HSE12s+SOC gives YHfAl in P4/nmm a N(E) within ~0.2 eV of EF of 0.713 states/eV per atom.

BEEF-vdW predicts that TaFe2Rh in I4/mmm (on the lattice of CrFe2Rh) has a N(E) within ~0.2 eV of EF of 1.013 states/eV per atom, an average band velocity magnitude at EF of 2.879 10⁵ m/s, a spin polarisation of the electronic states near the Fermi level of -44.72 % and a largest local magnetic moment (spin contribution) of 2.063 μ_B.